Computed values

Crystal, Method, Total energy change from the initial state [eV]
"Si: silicon with 1 B and 1 Sb added, and 4 Si removed, structure 1e22b5", r²SCAN, -2.12